First-principles data

The band of the Si-O stretch of OH bonded to Si (mixed with the bend of OH bonded to Si; motion of the slab's own bonds; the lower in wavenumber of 2 such; 2 modes per cell) at the reacting site before the step O-SiMe3* + SiH2Cl2 → O-SiH2Cl* + SiMe3Cl (earlier: SiMe3(NMe2) binds at O-H and loses NMe2 as HNMe2) on low-cristobalite SiO₂(101) (single-silanol coverage: 4.9 nm⁻²) (1.6 nm² cell) was studied in r²SCAN+rVV10 (remark: such values missed their lab check in r2SCAN+rVV10), where its lowest harmonic frequency in the band equals 892 cm-1, its maximum harmonic wavenumber among the band's modes equals 910 cm-1, its harmonic vibrational wavenumber for light polarised along the surface normal equals 907 cm-1 and its harmonic wavenumber for an electric field parallel to the surface equals 897 cm-1.